Within LDA (VWN), In7SnPb (space group P312) (remark: doubtful: it includes the strain energy of another functional's geometry) is found to have an enthalpy of mixing ΔH_mix from the P-31m end members In7Sn2 and In7Pb2 of 1.282 meV per atom.